First-principles data

formula; symmetry; system; method; remark; result
SO₂ adsorbed on the α-cristobalite SiO₂ (101) surface with 2.4 OSiMe3 nm⁻² and 2.4 OH nm⁻²; -; adsorbed as the whole molecule, 0.61 per square nanometre; r²SCAN+rVV10; "not checked against measurements; distant slab atoms move, so it may depend on the cell's size; one of several forms of this termination; at best metastable, as a reacted form is lower in r2SCAN+rVV10"; adsorption energy (negative if bound) -0.55 eV
rhombohedral ZnInGaO₄; R3m, #160; interstitial hydrogen atom (Hᵢ), modeled as ordered, charge state q = +1; HSE06; "its small supercell probably lowers the symmetry; rough, as an atom is too loosely held to be harmonic"; "stretching force constant between H and O (the nearest O) 47.5 eV/Å²; stretching force constant between H and O (the 2nd to 3rd nearest O) -0.6 eV/Å²; stretching force constant between H and Zn (the 2 nearest Zn) 2.3 eV/Å²; stretching force constant between H and Zn (the 3rd nearest Zn) 2.1 eV/Å²; stretching force constant between H and O (the 4th nearest O) -0.6 eV/Å²; stretching force constant between H and In (the nearest In) 1.8 eV/Å²"
an isolated pair of neutral Si and Ir atoms; -; lowest electronic state found; scalar-relativistic r²SCAN; -; "highest occupied orbital energy (1.2 Å apart) -4.35 eV; highest occupied orbital energy (1.3 Å apart) -4.62 eV; highest occupied orbital energy (1.4 Å apart) -4.89 eV; highest occupied orbital energy (1.5 Å apart) -4.69 eV; highest occupied orbital energy (1.6 Å apart) -4.53 eV; highest occupied orbital energy (1.8 Å apart) -5.23 eV"
cubic NiAl; Pm3̄m, #221; [011]-oriented step edge on the aluminum-terminated (100) face, unreconstructed, one layer high, from the vicinal (5 -1 1) surface with terraces 10.1 Å wide, lowest-energy edge termination in PBEsol at midway chemical potentials, whose least coordinated atom is Al with 7 neighbours, with 1 fewer Al atom per period than the crystal and its terraces would have, for the Ni atom with 8 neighbours within 2.98 Å; PBEsol; -; "outward displacement from the bulk site (normal to the vicinal surface) -0.19 Å; mean change in its bond lengths from the bulk -4.3 %; centre of its occupied d states (relative to the Fermi level) -1.88 eV"
a-In-Zn-O (cation ratio In:Zn = 1:5); -; "O atom (bonded to 4 Zn; 3.81 Å from the defect) at an O vacancy (charge +2; the missing O was bonded to 4 Zn; nearest metals Zn at 2.0 Å, Zn at 2.4 Å, Zn at 2.4 Å, Zn at 2.5 Å and Zn at 3.2 Å)"; HSE06 on r²SCAN geometries; "such values missed their lab check; a learned potential made the glass; includes a lasting rearrangement of the glass"; quadrupole coupling C_Q of ¹⁷O 2.20 MHz
amorphous In-Ga-Zn oxide (In:Ga:Zn = 1:1:2); -; metal atom (of those within 4 Å) whose 1s level changes most at an O vacancy (charge +2); r²SCAN; "such values missed their lab check; a learned potential made the glass; some sites aren't minima in HSE06; most sites include a lasting rearrangement of the glass"; "size of the quadrupole coupling C_Q of ⁷¹Ga (mean over 4 sites where that is Ga) 37.6 MHz; size of the quadrupole coupling C_Q of ⁷¹Ga (lowest of 4 sites where that is Ga) 24.8 MHz; size of the quadrupole coupling C_Q of ⁷¹Ga (highest of 4 sites where that is Ga) 61.9 MHz; scatter (1σ) of the size of the quadrupole coupling C_Q of ⁷¹Ga (over 4 sites where that is Ga) 17.0 MHz"
H-covered InP(001)-2×2; -; "reaction Si2H6(g) + H* → SiH3* + SiH4(g) (exchange with a surface group; the molecule's Si atom bonds to the surface group's H atom, and the rest of the molecule stays on the surface) at a surface P atom, one H on each dimer, 1.39 nm² cell"; RPBE//r²SCAN+rVV10; not checked against measurements; "activation barrier (from the adsorbed state) 1.62 eV; transition-state energy (relative to the separated reactants) 1.89 eV; reverse barrier (from the adsorbed products) 1.70 eV; overall barrier (largest rise from any state to a later one, desorption included) 1.89 eV"
Si(100)(2×1)-F, one F atop each dimer atom; -; "etch step (*Ge)2SiF2 → the surface without it + SiF2(g) (SiF2 leaving; once the site has reacted with 1 F2; Ge in place of two of the site's Si neighbours), 1.18 nm² supercell"; HSE06-D3(BJ)//r²SCAN+rVV10 with a ωB97M-V cluster correction; not checked against measurements; reaction energy (to the adsorbed products, before desorption) 2.28 eV
vacant O site near the junction of GeO₂ with the (001) surface of Ge; -; interface 2, depth 2.5 Å into a-GeO₂, 2 germanium neighbors; HSE06; "one site in one model; one charge is only metastable; not converged with the cell's size; this method missed its lab check; includes rebonding"; "vertical level above valence band of Ge (charge +1 to 0) 0.89 eV; relaxation energy after the vertical transition (charge +1 to 0) 1.56 eV; mass-weighted displacement ΔQ between the charge states (+1/0) 23.0 amu^½ Å"
reaction Mo((CH3)3CN)2(N(CH3)2)2* → Mo(CH3C(CH2)(CH3)N)((CH3)3CN)(N(CH3)2)2* + H* on Mo(110); -; -; harmonic transition-state theory on r²SCAN+rVV10//rev-vdW-DF2; the same calculation in rev-vdW-DF2 missed its lab check on barriers; "log10 of the forward rate constant in s⁻¹ (200 °C) 5.7; log10 of the forward rate constant in s⁻¹ (300 °C) 6.9; log10 of the forward rate constant in s⁻¹ (400 °C) 7.8; log10 of the backward rate constant in s⁻¹ (300 °C, per site at unit coverages) 1.3; log10 of the reaction probability per collision from the gas (300 °C) 0.0"
clean Ru(0001); -; N atom (bonded to 2 C and Mo) of intact adsorbed Mo(NMe2)4, at a coverage of 0.99/nm²; RPBE ΔSCF on r²SCAN+rVV10 geometries; "not checked against measurements; the hole is probably overscreened in this small cell; a charge-transfer final state, so the main line may lie higher"; core-level N 1s binding-energy shift (relative to N bonded to 2 C and Mo in gaseous Mo(NMe2)4, after adding the adsorbate-free surface's work function) -0.39 eV
ReBr₂ → ReBr + Br (gas phase); -; -; CCSD(T)//ωB97X-D3(BJ); "not checked against measurements; a ground state's spin is unsure"; bond dissociation energy at 0 K 3.96 eV